{"compound": "monoclinic Ag₄Ni", "space_group": "C2/m", "method": "SOGGA", "remark": "doubtful", "spin polarization near EF [%]": -6.49, "highest spin moment of any atom [μ_B]": 0.074}
{"compound": "rhombohedral TiSiCSn", "space_group": "R3m", "method": "DFT-PBEsol", "density of states within about 0.2 eV of the Fermi energy [states/eV per atom]": 0.868, "average Fermi velocity [10⁵ m/s]": 2.056, "spin polarization near EF [%]": 1.88, "highest spin moment of any atom [μ_B]": 0.354}
{"compound": "tetragonal BaAgZnGa₂", "space_group": "I4̄m2", "method": "DFT-r2SCAN", "density of states within about 0.2 eV of the Fermi energy [states/eV per atom]": 0.504, "directionally averaged bare plasma frequency [eV]": 4.796, "basal-plane Drude plasma energy ħω_p [eV]": 4.494, "Drude ħω_p (c-axis component) [eV]": 5.349, "ρ0λ averaged over transport directions [10⁻¹⁶ Ω m²]": 15.83, "basal-plane ρλ [10⁻¹⁶ Ω m²]": 16.02}
{"compound": "rhombohedral Sn₃SbO₄F₃", "space_group": "R3", "method": "DFT-r2SCAN", "static dielectric constant κ": 17.6}
{"compound": "CsInBr3", "space_group": "Fm-3m", "method": "PBEsol+D3(BJ)", "remark": "doubtful: it includes the strain energy of another functional's geometry", "heat of formation [eV/atom]": -1.47}
{"compound": "rhombohedral RbBrF₂", "space_group": "R3̄m", "system": "(0001) biaxial strain, ε = -2.25%", "method": "r2SCAN+D3(BJ)", "lowest optical phonon frequency at Γ (imaginary shown as negative) [1/cm]": 74.54, "direction-averaged optical dielectric constant": 2.147, "long-wavelength index of refraction (isotropic average)": 1.465, "signed birefringence (nε − nω)": 0.207}
{"compound": "trigonal SrZn₂As₂", "space_group": "P3̄m1", "method": "PBEsol+D3(BJ)", "remark": "doubtful: it includes the strain energy of another functional's geometry", "heat of formation [eV/atom]": -0.63}
{"compound": "trigonal Eu₂O₂Se", "space_group": "P3̄m1", "method": "DFT-PBEsol", "volume [Å^3/atom]": 18.0}
{"compound": "tetragonal Ti₃AuZn₂", "space_group": "P4mm", "method": "PET-OMat-S (machine-learned potential)", "bulk modulus B [GPa]": 116}
{"compound": "hexagonal Zr₃Ti₃Sn₂P", "space_group": "P6̄2m", "system": "fixed Zr₃Ti₃Ge₂P cell", "method": "DFT-r2SCAN", "remark": "doubtful", "room-temperature resistivity [micro-ohm cm]": 42.9}
{"compound": "trigonal Mg₂PbS₃", "space_group": "P3̄m1", "method": "PBE0+SOC", "theoretical band gap Eg [eV]": 2.20}
{"compound": "Na3In2GaO6", "space_group": "P-31m", "system": "+1% uniaxial strain along [0001]", "method": "DFT-r2SCAN", "theoretical band gap Eg [eV]": 2.81}
{"compound": "Ag2ZnI4", "space_group": "I-4", "method": "SevenNet-0 (machine-learned potential)", "single-crystal elastic constant C44 [GPa]": 6.81, "Poisson's ratio (Hill)": 0.295, "speed of sound (longitudinal, polycrystalline) [km s⁻¹]": 1.948, "polycrystalline shear wave velocity [km s⁻¹]": 1.050, "Debye temperature ΘD from the average sound velocity [K]": 104.2}
{"compound": "Ag2O3", "space_group": "Fdd2", "system": "-1% biaxial strain in the (100) plane", "method": "r2SCAN0", "theoretical min. direct gap [eV]": 3.125, "total energy per atom referenced to zero strain [meV/atom]": 1.634, "mean in-plane stress σ∥ (positive = tensile) [GPa]": -2.131}
{"compound": "monoclinic HgSb₂S₂Cl₂", "space_group": "C2/m", "method": "PET-OMat-S (machine-learned potential)", "remark": "doubtful: it relaxed to a cell whose proportions differ from the given one's by over 8%", "volume [Å^3/atom]": 31.0}
{"compound": "Ti3S2Se4", "space_group": "P3m1", "system": "+1% biaxial strain in the (0001) plane, other dimensions held", "method": "DFT-r2SCAN", "density of states within about 0.2 eV of the Fermi energy [states/eV per atom]": 0.187}